Calculations on AgPO$_{3}$ in Pnma with r²SCAN yield a shear modulus of 8.3 GPa, an elastic modulus of 20.9 GPa, a Poisson's ratio (μ) of 0.26, a mass per unit volume of 4.48 g/cm^3, a bulk modulus under hydrostatic loading of 12.5 GPa and a universal anisotropy factor A$_{U}$ of 19.